Simulation summary

At the PW91 level, In3ScO6 in Cm shows a mean electron mass of 0.23 electron masses. At the AM05 level, SnGe4Te5 in Cm shows a mean electron mass of 0.23 electron masses. According to GGA-PBEsol, Al2Ga2PAs3 in Cm has a mean electron mass of 0.09 electron masses. As measured, GaN (P63mc) has an electron mass of 0.21 m_e. According to DFT-LDA, GaN in P63/mmc has a mean electron mass of 0.20 electron masses. At the PBE+D3(BJ) level, Bi4S3Te3 in R3m (remark: doubtful: the gap is so narrow that the bands may be inverted) shows a mean electron mass of 0.23 electron masses. According to PBE+D3, BiNaSe2 in Fd-3m has a mean electron mass of 0.24 electron masses. According to GGA-PBEsol, ZnMg3F8 in Cmmm has a mean electron mass of 0.53 electron masses. According to GGA-PBEsol, GeSi7 in Cm (+3.6% biaxial strain in the (001) plane, other dimensions held) (remark: doubtful: the gap is so narrow that the bands may be inverted) has a mean electron mass of 0.27 electron masses. At the GGA-PBEsol level, Pb2ZrTiO6 in I4/m (+1.5% biaxial strain in the (001) plane) (remark: doubtful) shows a mean electron mass of 0.78 electron masses. At the BLYP level, In2GaAlN4 in Cm (+0.75% uniaxial strain along [100]) shows a mean electron mass of 0.12 electron masses. At the vdW-DF level, ZrMgCSe in P3m1 shows a mean electron mass of 1.18 electron masses. According to revTPSS, Rh2O3 in R-3c (+1.5% biaxial strain in the (10-10) plane, other dimensions held) (remark: doubtful) has a mean electron mass of 2.45 electron masses. According to rev-vdW-DF2, Hf2SrBaO6 in P4/mmm (+2.4% uniaxial strain along [001]) has a mean electron mass of 0.46 electron masses. In the lab, SiO2 (amorphous) shows an electron mass of 0.5 m_e (film, tunnelling effective mass, thermally grown thin oxide, Fowler-Nordheim tunnelling). At the GGA-PBEsol level, SiO2 in Fddd (+1.2% uniaxial strain along [001]) shows a mean electron mass of 0.52 electron masses. According to GGA-PBE, LaYAl2O6 in I-42m (+1.6% uniaxial strain along [100]) has a mean electron mass of 0.66 electron masses. According to r2SCAN meta-GGA, AlRbSiO4 in P6_3 has a mean electron mass of 0.47 electron masses. At the revTPSS level, Al2Ga2InP5 in Imm2 (remark: doubtful) shows a mean electron mass of 0.33 electron masses. At the GGA-PBEsol level, InYF6 in P4/mmm shows a mean electron mass of 0.57 electron masses. According to DFT-LDA, GaYN2 in P3m1 has a mean electron mass of 0.14 electron masses. At the r²SCAN+rVV10 level, ScCa2TaO6 in Pmm2 (on the lattice of ScPb2TaO6) (remark: doubtful) shows a mean electron mass of 0.81 electron masses. At the GGA-PBEsol level, GaNaSe2 in I4/mcm shows a mean electron mass of 0.32 electron masses. According to GGA-PBEsol, HfGe2SiO8 in Pmmm (+1% uniaxial strain along [001]) has a mean electron mass of 0.34 electron masses. Measurements on CdS (phase not stated) find an electron mass of 0.21 m_e (averaged effective mass). At the r2SCAN meta-GGA level, CdS in P6_3mc shows a mean electron mass of 0.16 electron masses. At the GGA-PBEsol level, a freestanding sheet of In2Sb2S3Te2Se shows a mean electron mass of 0.55 electron masses.